Computed values

At the r2SCAN+SOC level, Ta substituting for Nb (site 1 of 3) in Nb3V2CN4 (P3m1) (1 in 12) shows a ΔE<sub>sub</sub> of -0.04 eV. At the r2SCAN meta-GGA level, a substitutional Cl impurity at the S site (Cl<sub>S</sub>) in GaCu<sub>2</sub>AgS<sub>4</sub> (I-42m) (1 in 16) shows a ΔE<sub>sub</sub> of -0.83 eV.